Simulation summary

ordered Cd0.5Zn0.5Te (space group Pmm2), biaxial ε_∥ = +0.5%, (001) plane; PET-MAD-S 1.6 (machine-learned potential); energy relative to the unstrained cell 0.257 meV/atom; mean in-plane stress, positive in tension 0.255 GPa
alpha-GeTe (space group R3m), +1.5% uniaxial strain along [11-20], other dimensions held; SCAN; energy relative to the unstrained cell 1.897 meV/atom; uniaxial stress, positive in tension 1.525 GPa
monoclinic HfO2 (space group P2_1/c), applied [001]–[010] shear of +1.8%; PET-OMAD-S (machine-learned potential); energy relative to the unstrained cell 1.146 meV/atom; shear stress 1.812 GPa
CoFe8Mn3 (space group R32), ε_[1-100] = -1.5%, uniaxial; MEAM (force field); energy relative to the unstrained cell 0.734 meV/atom; uniaxial stress, positive in tension -1.474 GPa
NbAlO4 (space group Cmmm), +3% [001] uniaxial strain, lateral dimensions fixed; DFT-r2SCAN; energy relative to the unstrained cell 13.83 meV/atom; uniaxial stress, positive in tension 14.25 GPa
Ni3CoSi8 (space group Pmmm), biaxial ε_∥ = +0.75%, (001) plane; GFN1-xTB (tight binding); energy relative to the unstrained cell 0.490 meV/atom; mean in-plane stress, positive in tension 0.864 GPa
Co3Mn (space group R-3m), (0001) biaxial strain, ε_∥ = -1.5%, ε_⊥ = 0; MEAM (force field); energy relative to the unstrained cell 7.538 meV/atom; mean in-plane stress, positive in tension -7.466 GPa
ordered Ge0.625Si0.375 (space group P3m1), biaxial ε_∥ = +1%, (0001) plane; GFN1-xTB (tight binding); energy relative to the unstrained cell 2.227 meV/atom; mean in-plane stress, positive in tension 1.504 GPa
V2Ti (space group Fd-3m), ε_[111] = -0.75%, uniaxial; PET-OMat-S (machine-learned potential); energy relative to the unstrained cell -0.054 meV/atom; uniaxial stress, positive in tension 0.071 GPa
Si2CN4 (space group Aea2), biaxial ε_∥ = -1.2%, (001) plane; MACE-MPA-0+D3(BJ) (machine-learned potential); energy relative to the unstrained cell 4.932 meV/atom; mean in-plane stress, positive in tension -4.837 GPa
ordered W0.25Mo0.75Te2 (space group Imm2), biaxial ε_∥ = +1%, (010) plane; rev-vdW-DF2 (remark: doubtful); energy relative to the unstrained cell 2.221 meV/atom
ordered Si0.5Ge0.5 (space group P3m1), biaxial ε_∥ = +1.6%, (0001) plane; optB88-vdW; energy relative to the unstrained cell 6.275 meV/atom; mean in-plane stress, positive in tension 2.758 GPa
WTa3ZrC5 (space group Cm), biaxial ε_∥ = +1.5%, (010) plane; MACE-MPA-0 (machine-learned potential); energy relative to the unstrained cell 10.41 meV/atom; mean in-plane stress, positive in tension 9.598 GPa
AlGa3SbPAs2 (space group Pm), biaxial ε_∥ = +0.75%, (001) plane; DFT-PBEsol; energy relative to the unstrained cell 1.080 meV/atom; mean in-plane stress, positive in tension 1.074 GPa
KH2PO3Te (space group Cm), +1.2% uniaxial strain along [010]; SCAN; energy relative to the unstrained cell 0.282 meV/atom; uniaxial stress, positive in tension 0.567 GPa
SnHfGe2O8 (space group Cmm2), biaxial ε_∥ = +1.5%, (001) plane; MACE-MPA-0+D3(BJ) (machine-learned potential); energy relative to the unstrained cell 4.692 meV/atom; mean in-plane stress, positive in tension 4.447 GPa
W4S5Se3 (space group P3m1), -0.5% biaxial strain in the (0001) plane; PET-MAD-S 1.6+D3(BJ) (machine-learned potential); energy relative to the unstrained cell 0.857 meV/atom; mean in-plane stress, positive in tension -1.462 GPa
ordered W0.5Mo0.5Al5 (space group P312), applied [11-20]–[1-100] shear of +2.25%; EAM (force field); energy relative to the unstrained cell 0.617 meV/atom; shear stress 0.529 GPa
1T-SnSe2, biaxial ε_∥ = -1%, (0001) plane; vdW-DF; energy relative to the unstrained cell 1.778 meV/atom; mean in-plane stress, positive in tension -0.955 GPa
ordered Hf0.5Ti0.5O2 (space group P2_1), ε_[001] = +3%, uniaxial; DFT-PBEsol; energy relative to the unstrained cell 6.635 meV/atom; uniaxial stress, positive in tension 7.286 GPa
brookite (TiO2), ε_[010] = +3%, uniaxial; rigid-ion Morse (force field); energy relative to the unstrained cell 7.599 meV/atom; uniaxial stress, positive in tension 7.615 GPa
AlCl3 (space group C2/m), (001) biaxial strain, ε_∥ = -2.25%, ε_⊥ = 0; PET-MAD-S 1.6+D3(BJ) (machine-learned potential); energy relative to the unstrained cell 7.987 meV/atom; mean in-plane stress, positive in tension -2.719 GPa
ordered NbS0.75Se1.25 (space group P3m1), biaxial ε_∥ = -1.5%, (0001) plane; PBE+D3(BJ); energy relative to the unstrained cell 6.210 meV/atom; mean in-plane stress, positive in tension -3.307 GPa
zinc-blende InSb, (001) biaxial strain, ε_∥ = +3%, ε_⊥ = 0; PET-OMat-S (machine-learned potential); energy relative to the unstrained cell 14.39 meV/atom; mean in-plane stress, positive in tension 2.033 GPa
GeSb2SeTe3, atomically thin sheet, ε_biax = +0.5% in plane; PET-OMat-S (machine-learned potential); energy relative to the unstrained cell 0.202 meV/atom; mean in-plane stress, positive in tension 0.306 N/m
Si3C (space group R3m), ε_[0001] = -2%, uniaxial; Tersoff (force field); energy relative to the unstrained cell 4.359 meV/atom; uniaxial stress, positive in tension -4.829 GPa
orthorhombic PbCsBr3, biaxial ε_∥ = -2.4%, (001) plane; DFT-PBE; energy relative to the unstrained cell 3.647 meV/atom; mean in-plane stress, positive in tension -0.637 GPa
Ga5BAs6 (space group P3m1), +1.5% biaxial strain in the (10-10) plane; GFN1-xTB (tight binding); energy relative to the unstrained cell 3.608 meV/atom; mean in-plane stress, positive in tension 1.734 GPa
Hf2ZrTiS8 (space group P2/m), -3% biaxial strain in the (001) plane, other dimensions held; SevenNet-0+D3(BJ) (machine-learned potential); energy relative to the unstrained cell 21.03 meV/atom; mean in-plane stress, positive in tension -5.729 GPa
Mo3WS5Se3 (space group Cm), (100) biaxial strain, ε_∥ = +1.5%, ε_⊥ = 0; GFN1-xTB (tight binding) (remark: doubtful: it relaxed to a cell whose proportions differ from the given one's by over 8%); energy relative to the unstrained cell 4.656 meV/atom; mean in-plane stress, positive in tension 2.655 GPa
WMoSeTe3 (space group P3m1), -1% biaxial strain in the (0001) plane; rev-vdW-DF2; energy relative to the unstrained cell 2.659 meV/atom; mean in-plane stress, positive in tension -1.728 GPa
Te (space group Pm-3m), biaxial ε_∥ = +1%, (001) plane; DFT (LDA) (remark: doubtful); energy relative to the unstrained cell 1.982 meV/atom